PBE+D3(BJ) gives InS (space group P63/mmc) an electron effective mass of 0.14 m_e. When InS (orthorhombic, Pnnm) is measured, the electron mass is 0.4 m_e.
PBEsol gives GaO4YZn (space group R3m) (-0.8% biaxial strain parallel to (10-10)) an electron effective mass of 0.35 m_e.
PBE predicts that NbO5Ta (space group Pmm2) (under uniaxial strain of +1% in the [001] direction) has an electron effective mass of 0.63 m_e.
LDA gives HfLi2MoO6 (space group R-3) an electron effective mass of 0.65 m_e.
PBE gives MgPbSSe (space group Pmm2) an electron effective mass of 0.13 m_e.
PBEsol gives CaCdCu4S8Sn2 (space group P-42m) (remark: doubtful: the gap is so narrow that the bands may be inverted) an electron effective mass of 0.07 m_e.
r²SCAN predicts that Hf2O6PbSr (space group Pmm2) (remark: doubtful) has an electron effective mass of 1.01 m_e.
r²SCAN predicts that MoSe2Te2W (space group P3m1) (+1.5% biaxial strain parallel to (0001)) has an electron effective mass of 0.51 m_e.
PBEsol gives maricite MnNaO4P ((100)-plane biaxial strain: -1.5%, cell clamped out of plane) (remark: not the ground state) an electron effective mass of 1.27 m_e.
r²SCAN gives Na2NbO6Ta (space group Pmm2) (at a pressure of 9 GPa) (remark: doubtful) an electron effective mass of 0.43 m_e.
PBE+U gives O9Pb3Ti2Zr (space group Pm) (-0.8% biaxial strain parallel to (010)) an electron effective mass of 0.34 m_e.
SCAN gives a freestanding sheet of Bi2PbSe4 (uniaxial strain εyy = +1%, y in-plane and ⊥ shortest lattice vector) an electron effective mass of 0.12 m_e.
PBE gives Mg4O7Zn3 (space group R-3m) (-1.2% biaxial strain parallel to (0001)) an electron effective mass of 0.33 m_e.
PBE predicts that InScO3 (space group R3c) (at 20 GPa) has an electron effective mass of 0.43 m_e.
PBE+D3(BJ) predicts that a sheet of CuAlI4 (-0.5% biaxial strain in its plane) has an electron effective mass of 0.60 m_e.
LDA predicts that In2GaAlO6 (space group Cm) (+2% biaxial strain in the (001) plane) has an electron effective mass of 0.20 m_e.